compound  space group  system  theory  remark  result
α-quartz SiO₂  #154  hydrogen–phosphorus complex (Hᵢ–P_Si), charge 0, C1 symmetry, local vibrational mode: the 2nd highest of 6, a bend or wag of H across its bond to P  RPBE at r2SCAN's lattice  -  harmonic frequency ω 1392 cm⁻¹
β-Si₃N₄  -  phosphorus–boron complex (P_Si–B_Si), charge 0, C1 symmetry, local vibrational mode: the 2nd highest of 6, mostly of atoms other than the defect's P and B, in a phonon gap  r2SCAN  its lab check passed, but had no case like this  harmonic frequency ω 817 cm⁻¹; harmonic frequency ω with nitrogen-15 substituted for one nitrogen-14 atom at a distance of 1.69 Å from the defect's phosphorus 800 cm⁻¹
(0001)-oriented α-Al₂O₃ with a bare surface  -  band of the Hf-Cl stretch of Cl bonded to Hf (one mode per cell) at the reacting site after the step HfCl4 → HfCl3* + Cl*, in-plane cell area of 1.4 nm²  r2SCAN+rVV10  such values missed their lab check in r2SCAN+rVV10; the product may have lower forms; less sure, as it couples to atoms that were held  harmonic frequency ω 379 cm⁻¹
H-terminated Si(100)-(2×1) (one H per dimer atom)  -  band of the antisymmetric C-H stretch of CH2 bonded to C and Si (mixed with the antisymmetric C-H stretch of CH2 bonded to two C; one mode per cell) at the reacting site after the step Si-H* + Si(nPr)Cl3 → Si-Si(nPr)Cl2* + HCl, in-plane cell area of 1.2 nm²  rev-vdW-DF2  the product may have lower forms  harmonic frequency ω 2964 cm⁻¹